Computed values

non-crystalline SiO2 with 4.1 OH nm⁻², on which O-H* + MoOCl4 → O-MoOCl3* + HCl has taken place, reaction MoOCl3* + H2 → MoHOCl2* + HCl, 1.45 nm² cell, gas at 10 Pa by transition-state theory on r2SCAN+rVV10 (remark: not checked against measurements; one patch of a glass that a learned potential made; the slab has a lower form) → Arrhenius activation energy E_a with the adsorbed state as initial state, T = 250 °C 1.25 eV, log10 A (s⁻¹), reaction from the adsorbed state, 250 °C 9.0, common logarithm of the forward reaction rate coefficient (per second, from the adsorbed state) at 250 °C -3.0, log k_b (base 10, backward reaction, s⁻¹) at 250 °C 6.5, Arrhenius activation energy for product desorption into the gas phase at 250 °C 0.30 eV, log10 of the prefactor of desorption of the gaseous product in s⁻¹ at 250 °C 14.7